{"compound": "ordered ZrTa0.5Nb1.5N3", "space_group": "Pm", "method": "HSE06", "density of states within about 0.4 eV of the Fermi level [states/eV per atom]": 0.260}
{"compound": "Sc4Ag2HgAl", "space_group": "C2/m", "method": "HSE06", "density of states within about 0.4 eV of the Fermi level [states/eV per atom]": 0.526}
{"compound": "CuMn5S8", "space_group": "I-4m2", "system": "Ge at the Mn position (4-fold site), substitution level 1/10", "method": "PBEsol", "lattice constant a [Å]": 6.767, "lattice constant c [Å]": 9.557, "mean distance from the doped site to its 4 nearest neighbours [Å]": 2.309, "change in volume per atom [%]": 0.881}
{"compound": "GeSiO4", "space_group": "I-4", "system": "In substituting for Si, 20% In", "method": "r²SCAN+rVV10", "net spin moment of the cell [μB]": 1, "largest spin moment on one atom [μB]": 0.163}
{"compound": "VSe", "space_group": "Cmcm", "system": "Ta at the vanadium position, substitution level 1/16", "method": "r2SCAN", "net spin moment of the cell [μB]": 0.000, "largest spin moment on one atom [μB]": 2.544}
{"compound": "RhPd2Cu5", "space_group": "I4/mmm", "system": "(100) surface, 5.7 Å film", "method": "HSE06", "density of states within about 0.2 eV of the Fermi level [states/eV per atom]": 0.348}
{"compound": "Bi4Sb2SeTe8", "space_group": "Cm", "system": "sheet, 2 layers", "method": "rev-vdW-DF2", "remark": "doubtful", "electron affinity [eV]": 4.8}
{"compound": "HfVS2Se2", "space_group": "Cm", "system": "sheet, 1 layer", "method": "r²SCAN+D3(BJ)", "mean distance to the nearest neighbour [Å]": 2.469, "height between the outermost atoms [Å]": 3.060, "lattice constant a [Å]": 3.525, "lattice constant b [Å]": 6.105}
{"compound": "BeZnGe2As4", "space_group": "I-42m", "system": "Sn at the As position, substitution level 1/16", "method": "HSE06", "remark": "doubtful: it includes the strain energy of another functional's geometry", "substitution energy [eV]": 1.6}
{"compound": "IrAl3", "space_group": "P63/mmc", "system": "Co at the Al position (11-fold site), Co doping level: 1.85%", "method": "r2SCAN", "density of states within about 0.4 eV of the Fermi level [states/eV per atom]": 0.138}
{"compound": "Ti6VRh5", "space_group": "Cmmm", "system": "(010) surface, 12.9 Å film", "method": "HSE06", "work function [eV]": 4.5}
{"compound": "MnRh2Ga4", "space_group": "P4/mmm", "system": "neutral vacancy on the Ga sublattice, 28 atoms per supercell, pure elements as reference", "method": "PBEsol", "formation energy [eV]": 1.9}
{"compound": "fluorite-type PtSn2", "space_group": "Fm-3m", "system": "Cd substituting for Pt, 1 in 8", "method": "rev-vdW-DF2", "remark": "doubtful: it includes the strain energy of another functional's geometry", "substitution energy [eV]": 1.7}
{"compound": "NiV2S4(001) slab", "space_group": "C2/m", "system": "5.2-Å-thick slab", "method": "PBEsol", "work function [eV]": 5.2}
{"compound": "h-GaTe", "system": "Pb at the Te position, substitution level 1/16", "method": "HSE06+D3(BJ)", "calculated gap between filled and empty levels [eV]": 0.000}
{"compound": "SrNiSe2", "space_group": "Cmcm", "method": "r2SCAN", "volume [Å³/atom]": 25}
{"compound": "ordered In0.875Ga0.125As", "space_group": "P2", "system": "Si at the As position (site 4 of 4), substitution level 1/16", "method": "HSE06", "substitution energy [eV]": 1.9}
{"compound": "TaSn(001) slab", "space_group": "P213", "system": "10.8-Å-thick slab", "method": "PBEsol", "surface energy [J/m2]": 1.5}
{"compound": "CoCu2Al4", "space_group": "Cm", "system": "(010) surface, 5.5 Å film", "method": "PBEsol", "net magnetic moment [μB/atom]": 0.1}
{"compound": "ordered Sr2Ta0.5Nb1.5O7", "space_group": "Amm2", "method": "SevenNet-l3i5 (machine-learned potential)", "formation energy [eV/atom]": -2.9}
{"compound": "HgZn4S3Te2", "space_group": "Cm", "system": "(010) surface, 6.1 Å film", "method": "optPBE-vdW", "calculated smallest direct gap [eV]": 1.646}
{"compound": "TaS2H", "space_group": "R3m", "system": "2D form, 1-layer", "method": "HSE06+D3", "height between the outermost atoms [Å]": 3.240, "lattice constant a [Å]": 3.308}
{"compound": "LiRhZn", "space_group": "Pm", "method": "PBEsol", "density of states within about 0.4 eV of the Fermi level [states/eV per atom]": 0.613}
{"compound": "Ni2GaS3", "space_group": "Cc", "method": "MACE-MPA-0 (machine-learned potential)", "volume [Å³/atom]": 18}
{"compound": "Pt", "space_group": "Fm-3m", "system": "Bi substituting for Pt, 1 in 27", "method": "PBEsol", "remark": "doubtful", "substitution energy [eV]": 0.4}
{"compound": "Ba3Al2GeSi", "space_group": "Imm2", "system": "(010) surface, 12.5 Å film", "method": "LDA", "remark": "doubtful: it includes the strain energy of another functional's geometry", "surface energy [J/m2]": 1.0}
{"compound": "Ba3Zn2P4", "space_group": "C2/m", "method": "r2SCAN", "volume [Å³/atom]": 26}
{"compound": "MoGeSi(100) slab", "space_group": "P4/nmm", "system": "6.8-Å-thick slab", "method": "r²SCAN+SOC", "work function [eV]": 4.7}
{"compound": "Bi2Te3-type In2Te3", "system": "Ru at the In position, substitution level 1/14", "method": "HSE06", "density of states within about 0.4 eV of the Fermi level [states/eV per atom]": 0.245}
{"compound": "Mg3Ir2Ag(110) slab", "space_group": "P4/mmm", "system": "11.2-Å-thick slab", "method": "PET-OMat-S (machine-learned potential)", "surface energy [J/m2]": 1.3}
{"compound": "TiCrMnAl(110) slab", "space_group": "F-43m", "system": "8.4-Å-thick slab", "method": "PBEsol", "density of states within about 0.2 eV of the Fermi level [states/eV per atom]": 1.017, "spin polarisation near the Fermi level [%]": -20.09, "largest spin moment on one atom [μB]": 2.690}
{"compound": "As2Se3", "space_group": "C2/m", "system": "Sc at the As position (6-fold site), substitution level 1/12", "method": "r²SCAN+D3(BJ)", "lattice constant a [Å]": 13.64, "lattice constant b [Å]": 3.742, "lattice constant c [Å]": 9.515, "mean distance from the doped site to its 6 nearest neighbours [Å]": 2.696, "change in volume per atom [%]": 0.337}